Q: What does HSE06 give for N_{O}-Ge_{Zr} in m-ZrO2 (charge 0, spin 1/2, on the O site with 3 Zr at a mean 2.09 Å, about C1 symmetry, nucleus: Ge with 5 O at 1.86 to 2.07 Å and 1 N at 1.93 Å, part of the defect, 1.93 Å from the atom with the most spin) (remark: this charge is never the stable one)?
A: The ⁷³Ge quadrupolar coupling constant is 15.3 MHz, the EFG asymmetry (V_xx − V_yy)/V_zz is 0.80, the Voronoi atomic spin population ρ is -0.006 electrons, the s-projected spin magnetization within the atom's PAW sphere is -0.007 electrons, the N_p↑ − N_p↓ in the atom's PAW sphere is -0.009 electrons and the N_d↑ − N_d↓ in the atom's PAW sphere is 0.002 electrons.